First-principles data

At the transition-state theory on rev-vdW-DF2//r2SCAN+rVV10 level, the reaction C5H9O2* → C5H9O* + O* at a full inhibitor layer of pivalic acid (bound by tBuCOOH → C5H9O2* + ½ H2; 3.9 per nm²) on bare TiN(100) (1.78 nm² cell) (remark: r2SCAN+rVV10 missed its lab check on layers' densities and losses; faster ways of decomposing weren't searched; the loss may only thin the layer; the product can fall back, so it assumes a further step that takes 1 s; the products may lie far above their lowest places; with estimated vibrations) shows a log10 of the net turnover frequency in s⁻¹ at 150 °C, neglecting competing reactions of -22.1, a log10 of the net turnover frequency in s⁻¹ at 250 °C, neglecting competing reactions of -17.9, a log10 of the net turnover frequency in s⁻¹ at 350 °C, neglecting competing reactions of -15.1 and a log10 of the net turnover frequency in s⁻¹ at 450 °C, neglecting competing reactions of -13.0.

At the transition-state theory on rev-vdW-DF2//r2SCAN+rVV10 level, the reaction O-[C6H12BO2]* + HfCl4 → O-HfCl3* + [C6H12BO2]Cl at a full inhibitor layer of pinacolborane (bound by HBpin + H* → BC6H12O2* + H2; 3.3 per nm²), less one molecule per cell, on amorphous HfO2 surface with an OH density of 6.7 nm⁻² (1.19 nm² cell, gas at 10 Pa) (remark: not checked against measurements; one patch of a glass that a learned potential made; with estimated vibrations) shows a log10 of the net turnover frequency in s⁻¹ at 150 °C, neglecting competing reactions of -9.9, a log10 of the net turnover frequency in s⁻¹ at 250 °C, neglecting competing reactions of -8.2 and a log10 of the net turnover frequency in s⁻¹ at 350 °C, neglecting competing reactions of -6.9.

At the transition-state theory on rev-vdW-DF2//r2SCAN+rVV10 level, the reaction C5H7O2* + H2 → Hacac + H* at a full inhibitor layer of acetylacetone (enol) (bound by Hacac → C5H7O2* + ½ H2; 2.7 per nm²) on clean cobalt (0001) surface (1.47 nm² cell, gas at 10 Pa) (remark: r2SCAN+rVV10 missed its lab check on layers' densities and losses; the loss may only thin the layer) shows a log10 of the net turnover frequency in s⁻¹ at 150 °C, neglecting competing reactions of -9.4, a log10 of the net turnover frequency in s⁻¹ at 250 °C, neglecting competing reactions of -7.0, a log10 of the net turnover frequency in s⁻¹ at 350 °C, neglecting competing reactions of -5.5 and a log10 of the net turnover frequency in s⁻¹ at 450 °C, neglecting competing reactions of -4.3.

At the transition-state theory on optB88-vdW//r2SCAN+rVV10 level, the reaction APTES → SiC9H23NO3* (in which the surface's N-Si bond parts; APTES = (3-aminopropyl)triethoxysilane) on a-Si3N4 with 4.3 NH2/nm² and 4.3 NH/nm² (1.16 nm² cell, gas at 10 Pa) (remark: r2SCAN+rVV10 missed its lab check on sticking probabilities; crowded by its periodic images; its edge-sharing tetrahedra may be unusually reactive; one patch of a glass that a learned potential made; other bonds change too; the product can fall back, so it assumes a further step that takes 1 s; the slab has a lower form) shows a log10 of the net turnover frequency in s⁻¹ at 450 °C, neglecting competing reactions of -4.7.

According to transition-state theory on rev-vdW-DF2//r2SCAN+rVV10, the reaction Ta(NtBu)(NMe2)3 → Ta(NtBu)(NMe2)2* + NMe2* (Ta(NtBu)(NMe2)3 = (tert-butylimido)tris(dimethylamido)tantalum) at a full inhibitor layer of butanethiol (bound by BuSH → C4H9S* + ½ H2; 6.1 per nm²), less one molecule per cell, on clean copper (111) surface (1.48 nm² cell, gas at 10 Pa) (remark: not checked against measurements; a product has no bond to the surface, and might desorb; a surface atom is drawn up, over an unknown barrier; an inhibitor lifts off the surface, over an unknown barrier; an unconfirmed saddle; includes a rearrangement of the surface; the inhibitors move aside, over an unknown barrier; the product can fall back, so it assumes a further step that takes 1 s; with estimated vibrations) has a log10 of the net turnover frequency in s⁻¹ at 150 °C, neglecting competing reactions of -31.8, a log10 of the net turnover frequency in s⁻¹ at 250 °C, neglecting competing reactions of -28.8 and a log10 of the net turnover frequency in s⁻¹ at 350 °C, neglecting competing reactions of -26.7.

At the transition-state theory on optB88-vdW//r2SCAN+rVV10 level, the reaction HfCp(NMe2)3 → Hf(C5H5)(NMe2)2* + NMe2* (HfCp(NMe2)3 = (cyclopentadienyl)tris(dimethylamido)hafnium) at a full inhibitor layer of 1-octanethiol (bound by OctSH → C8H17S* + ½ H2; 5.7 per nm²) on clean ruthenium (0001) surface (1.57 nm² cell, gas at 10 Pa) (remark: not checked against measurements; a structure isn't fully relaxed; a surface atom is drawn up, over an unknown barrier; from a constrained structure, not a true saddle; the final products' energy is unknown; the inhibitors move aside, over an unknown barrier; with estimated vibrations) shows a log10 of the net turnover frequency in s⁻¹ at 150 °C, neglecting competing reactions of -90.5, a log10 of the net turnover frequency in s⁻¹ at 250 °C, neglecting competing reactions of -74.6 and a log10 of the net turnover frequency in s⁻¹ at 350 °C, neglecting competing reactions of -63.7.

According to transition-state theory on rev-vdW-DF2//r2SCAN+rVV10, the reaction [C6H7N]* + MoCl5 → [C6H7N]·MoCl5 at a full inhibitor layer of aniline (bound by aniline → aniline*; 0.9 per nm²) on amorphous Al2O3 with 7.2 F per nm² (1.11 nm² cell, gas at 10 Pa) (remark: not checked against measurements; one patch of a glass that a learned potential made; the slab has a lower form; with estimated vibrations) has a log10 of the net turnover frequency in s⁻¹ at 250 °C, neglecting competing reactions of -5.7, a log10 of the net turnover frequency in s⁻¹ at 400 °C, neglecting competing reactions of -4.8 and a log10 of the net turnover frequency in s⁻¹ at 550 °C, neglecting competing reactions of -4.2.

At the transition-state theory on r2SCAN+rVV10 level, the reaction O-H* + Ru(tmm)(CO)3 → O-Ru(CO)3(tmm·H)* (Ru(tmm)(CO)3 = tricarbonyl(trimethylenemethane)ruthenium) at a full inhibitor layer of ethanol (bound by EtOH + OH* → C2H5O* + H2O; 3.4 per nm²) on amorphous MoO3 slab with a surface OH density of 4.1 per nm², modeling the native oxide on molybdenum (1.46 nm² cell, gas at 10 Pa) (remark: not checked against measurements; from a constrained structure, not a true saddle; one patch of a glass that a learned potential made; the product can fall back, so it assumes a further step that takes 1 s; with estimated vibrations) shows a log10 of the net turnover frequency in s⁻¹ at 150 °C, neglecting competing reactions of -1.2, a log10 of the net turnover frequency in s⁻¹ at 250 °C, neglecting competing reactions of -2.9 and a log10 of the net turnover frequency in s⁻¹ at 350 °C, neglecting competing reactions of -4.6.

At the transition-state theory on rev-vdW-DF2//r2SCAN+rVV10 level, the reaction C3H7O* + H2O → iPrOH + OH* at a full inhibitor layer of isopropanol (bound by iPrOH → C3H7O* + ½ H2; 4.0 per nm²) on clean tungsten (110) surface (1.48 nm² cell, gas at 10 Pa) (remark: r2SCAN+rVV10 missed its lab check on layers' densities and losses; includes a rearrangement of the surface; the loss may only thin the layer; the top comes before the co-reactant splits) shows a log10 of the net turnover frequency in s⁻¹ at 150 °C, neglecting competing reactions of -0.9, a log10 of the net turnover frequency in s⁻¹ at 250 °C, neglecting competing reactions of 0.5, a log10 of the net turnover frequency in s⁻¹ at 350 °C, neglecting competing reactions of 1.2 and a log10 of the net turnover frequency in s⁻¹ at 450 °C, neglecting competing reactions of 1.3.

According to transition-state theory on HSE06-D3(BJ)//r2SCAN+rVV10, the reaction [C4H12NSi]* + Mo(MeCp)(CO)2(NO) → [C4H12NSi]Mo(MeCp)(CO)(NO)* + CO (Mo(MeCp)(CO)2(NO) = dicarbonyl(methylcyclopentadienyl)(nitrosyl)molybdenum) at a full inhibitor layer of bis(dimethylamino)dimethylsilane (bound by SiMe2(NMe2)2 + H* → SiC4H12N* + C2H7N; 2.1 per nm²) on amorphous SiO2 with 4.1 OH per nm² (1.45 nm² cell, gas at 10 Pa) (remark: not checked against measurements; an unconfirmed saddle; one patch of a glass that a learned potential made; the slab has a lower form; with estimated vibrations) has a log10 of the net turnover frequency in s⁻¹ at 150 °C, neglecting competing reactions of -16.2, a log10 of the net turnover frequency in s⁻¹ at 250 °C, neglecting competing reactions of -13.4 and a log10 of the net turnover frequency in s⁻¹ at 350 °C, neglecting competing reactions of -11.4.

According to transition-state theory on rev-vdW-DF2//r2SCAN+rVV10, the reaction C3H8N* + H2 → NMe3 + H* at a full inhibitor layer of trimethylamine (bound by NMe3 → C3H8N* + ½ H2; 3.3 per nm²) on bare Mo(110) (1.54 nm² cell, gas at 10 Pa) (remark: r2SCAN+rVV10 missed its lab check on layers' densities and losses; the loss may only thin the layer; the saddle may be that of another motion) has a log10 of the net turnover frequency in s⁻¹ at 150 °C, neglecting competing reactions of -5.6, a log10 of the net turnover frequency in s⁻¹ at 250 °C, neglecting competing reactions of -1.9, a log10 of the net turnover frequency in s⁻¹ at 350 °C, neglecting competing reactions of 0.5 and a log10 of the net turnover frequency in s⁻¹ at 450 °C, neglecting competing reactions of 2.0.

At the transition-state theory on r2SCAN+rVV10 level, the reaction SiMe3(NMe2) → C5H14NSi* + H* (by C-H scission, on the surface's metal atoms; SiMe3(NMe2) = (dimethylamino)trimethylsilane) on distorted cubic TaN(100), bare (1.54 nm² cell, gas at 10 Pa) (remark: this method missed its lab check on sticking probabilities; a structure isn't fully relaxed; the ideal slab's distortion is peculiar to this cell) shows a log10 of the net turnover frequency in s⁻¹ at 150 °C, neglecting competing reactions of 4.3, a log10 of the net turnover frequency in s⁻¹ at 250 °C, neglecting competing reactions of 3.9, a log10 of the net turnover frequency in s⁻¹ at 350 °C, neglecting competing reactions of 2.9 and a log10 of the net turnover frequency in s⁻¹ at 450 °C, neglecting competing reactions of 2.1.

According to transition-state theory on rev-vdW-DF2//r2SCAN+rVV10, the reaction MoO2(acac)* + H2 → MoHO(OH)(acac)* on Cu2O(100) with 5.6 bridging OH per nm² (a model of copper's native oxide), carrying the product of O-H* + MoO2(acac)2 → O-MoO2(acac)* + Hacac (1.43 nm² cell, gas at 10 Pa) (remark: not checked against measurements; the precursor's own reaction is doubtful; the product can fall back, so it assumes a further step that takes 1 s; with estimated vibrations) has a log10 of the net turnover frequency in s⁻¹ at 150 °C, neglecting competing reactions of -15.9, a log10 of the net turnover frequency in s⁻¹ at 250 °C, neglecting competing reactions of -15.0, a log10 of the net turnover frequency in s⁻¹ at 350 °C, neglecting competing reactions of -14.4 and a log10 of the net turnover frequency in s⁻¹ at 450 °C, neglecting competing reactions of -14.0.